At the r2SCAN+rVV10 level, Al,Ga-codoped polar orthorhombic (Pca2_1) ZrO₂ with Al on 6.25% and Ga on 6.25% of the cation sites and compensating vacancies on 3.12% of the O sites (stress-free, one quasi-random Zr28Al2Ga2O62 cell) (remark: the polar phase is strongly distorted) shows a volume per cation site of 33.56 Å³ and a mean polar displacement of the anions from their fluorite sites of 0.173 Å.
According to r2SCAN+rVV10, polar Pca2₁ Hf₀.₅Zr₀.₅O₂ containing Mg on 3.12% of cation sites together with compensating O-site vacancies on 1.56% of O sites ((111) film at -1% biaxial strain, one quasi-random Zr16Hf15MgO63 cell, uniform polarization reversal through the tetragonal structure) has a volume per cation site (at the transition state) of 33.19 Å³ and a theoretical band gap (at the transition state) of 4.43 eV.
At the optB88-vdW//r2SCAN+rVV10 level, the reaction [C2H3O2]* + HfCp2Me2 → Me* + [C2H3O2]Hf(C5H5)2Me (HfCp2Me2 = bis(cyclopentadienyl)dimethylhafnium) at a full inhibitor layer of acetic acid (bound by AcOH + OH* → C2H3O2* + H2O; 3.4 per nm²), less one molecule per cell, on amorphous SiO2 with 4.1 OH per nm² (1.45 nm² cell) (remark: not checked against measurements; from a constrained structure, not a true saddle; one patch of a glass that a learned potential made; the slab has a lower form; the true top may be higher) shows a transition-state energy (relative to the separated reactants) of 0.82 eV and an activation barrier (from the adsorbed state) of 1.84 eV.
According to BEEF-vdW on rescaled rev-vdW-DF2 geometries, Al/Rh-terminated RhAl(110) with one Al atom 2.2 Å below the surface replaced by B (remark: the same calculation in rev-vdW-DF2 missed its lab check on pure metals) has a substitution energy (B taken from gaseous BH3 minus 3/2 H2, Al returned to solid Al) of 1.72 eV and a segregation energy (from the like site 4.3 Å deep, negative if this site is favored) of -0.28 eV.